r²SCAN + spin-orbit coupling predicts that MoNi<sub>14</sub>Cu in P4/mmm, tetragonal has a m<sub>orb</sub>(Mo) for M ∥ c of 0.000 Bohr magnetons, a m<sub>orb</sub>(Cu) for M ∥ c of -0.001 Bohr magnetons, an orbital magnetic moment of molybdenum with spins along the a axis of -0.003 Bohr magnetons and an orbital magnetic moment of copper with spins along the a axis of 0.003 Bohr magnetons.
r2SCAN predicts that Ca<sub>3</sub>Au<sub>2</sub>Sn<sub>4</sub> in C2/m, monoclinic has a volume-normalized absorption cross section of a small nanosphere in water (400–700 nm) of 15 μm²/μm³ and a volume-normalized absorption cross section of a small nanosphere in water (700–1350 nm) of 5.0 μm²/μm³.
r2SCAN predicts that La<sub>4</sub>PdPt<sub>3</sub> in Pmm2, orthorhombic has an average interband ε₂ between 800 and 2500 nm of 16.
r2SCAN gives RhIrPt<sub>2</sub> in P4mm, tetragonal a density of states at the Fermi level with spin-orbit coupling of 1.18 per eV per atom and a SOC-corrected cohesive energy of 5.50 eV per atom.
r2SCAN predicts that TiFeRh<sub>4</sub>Zn<sub>2</sub> in P4/mmm, tetragonal has a Zn 3d orbital occupancy per atom of 10 and a normalized first moment of the occupied Zn 3d projected density of states about E<sub>F</sub> of -6.94 eV.
r²SCAN shifted to the HSE06 gap gives NaLi3Zn4F12 in Im-3 a static refractive index n(0) of 1.45, an electronic part of the relative permittivity (ε<sub>el</sub>) of 2.11, an index of refraction at 589 nm of 1.46, an Abbe's number of 93, a direct absorption edge (α = 1 μm⁻¹) of 8.25 eV and a computed blueshift of the absorption onset from the bandgap of 1.66 eV.
r²SCAN+rVV10 predicts that CuHg<sub>2</sub>GaSe<sub>4</sub> in I-42m, tetragonal has a density of states at the Fermi energy of 0.003 per eV per atom.
r²SCAN shifted to the HSE06 gap predicts that Sc<sub>3</sub>GaO<sub>6</sub> in Cmc2<sub>1</sub>, orthorhombic has a direct absorption edge (α = 1 μm⁻¹) of 6.09 eV, a computed blueshift of the absorption onset from the bandgap of 0.25 eV, a direct absorption edge (α = 10 μm⁻¹) of 6.21 eV, a direct optical absorption coefficient α at λ = 589 nm of 0.00 per μm and a photovoltaic efficiency limit of a 0.5 μm film from direct optical transitions of 0.0 %.
r2SCAN gives TbTmAg<sub>2</sub>O<sub>4</sub> in P-3m1, trigonal a nearest-neighbour Ag–O distance of 2.06 Å, a nearest-neighbour Tm–O distance of 2.25 Å and a nearest-neighbour Tb–O distance of 2.28 Å.
r²SCAN+rVV10 shifted to the HSE06 gap gives AgRuF<sub>7</sub> in P2<sub>1</sub>/c, monoclinic a static refractive index n(0) of 2.00, an electronic part of the relative permittivity (ε<sub>el</sub>) of 3.98, an index of refraction at 589 nm of 2.22, a long-wavelength birefringence of 0.408, a birefringence Δn at 589 nm of 0.747 and a direct absorption edge (α = 1 μm⁻¹) of 2.67 eV.
r2SCAN gives Ta2MnRu in Fm-3m a 450 nm reflectance of 58 %, a 550 nm reflectance of 57 %, a 633 nm reflectance of 55 % and a 650 nm reflectance of 54 %.
r²SCAN+U shifted to the HSE06 gap predicts that BaCo<sub>2</sub>Si<sub>2</sub>O<sub>7</sub> in C2/c, monoclinic has a static refractive index n(0) of 1.72, an electronic part of the relative permittivity (ε<sub>el</sub>) of 2.97, an index of refraction at 589 nm of 1.74, a long-wavelength birefringence of 0.022, a birefringence Δn at 589 nm of 0.023 and an Abbe's number of 51.
r2SCAN gives SrMgGa<sub>4</sub> in P6/mmm, hexagonal a ΔH<sub>f</sub> of -0.36 eV per atom.
r2SCAN gives RbTlCO<sub>3</sub> in C2/m, monoclinic a Rb-site V<sub>zz</sub> of 5.40 ×10²¹ V/m², an asymmetry parameter of the electric field gradient at Rb of 0.32, a magnitude of the Rb quadrupole coupling constant of 17.4 MHz, a Rb NQR frequency ν<sub>NQR</sub> (highest line) of 8.87 MHz, a Tl-site V<sub>zz</sub> of -12.1 ×10²¹ V/m² and an asymmetry parameter of the electric field gradient at Tl of 0.50.
r²SCAN+rVV10 predicts that Y(NH3)5(BH4)3 in P63 has an E above hull of 35 meV per atom, a cohesive energy per atom of 3.43 eV per atom and a crystallographic density D<sub>x</sub> of 1.09 g cm⁻³.
r2SCAN gives HfZr2NiAg2Al3 in Amm2 a Hf 5d partial density of states at the Fermi level per eV per Hf atom of 0.76, a Zr 4d partial density of states at the Fermi level per eV per Zr atom of 0.82, a Ni 3d partial density of states at the Fermi level per eV per Ni atom of 0.20, an Ag 4d partial density of states at the Fermi level per eV per Ag atom of 0.099 and an Al 3p partial density of states at the Fermi level per eV per Al atom of 0.21.